Calculated properties

Tl2UTe3 (space group C2/m); r2SCAN+rVV10; electronic DOS at the Fermi energy: 0.17 per eV per atom
LaCu4Ag (space group F-43m); DFT-r2SCAN; electronic DOS at the Fermi energy: 0.42 per eV per atom
Sc2Co3Si5 (space group C2/c); DFT-r2SCAN; electronic DOS at the Fermi energy: 0.28 per eV per atom
double perovskite Sr2FeIrO6 (space group C2/m); r2SCAN+U; electronic DOS at the Fermi energy: 0.23 per eV per atom